Computed values

1. adsorbate-free Mo(110), surface Mo atom (bonded to 10 Mo, and to 2 F of the adsorbate; 0.1 Å above the adsorbate-free surface's top heavy atom) beside reacted F2 (split into 2 × F (on Mo)), adsorption density 0.89 nm⁻²: r2SCAN on r2SCAN+rVV10 geometries (remark: other products may be lower) ground-state QTAIM charge of Mo 0.36 e, final-state partial charge on Mo from Bader analysis, including the charge of the core hole -0.04 e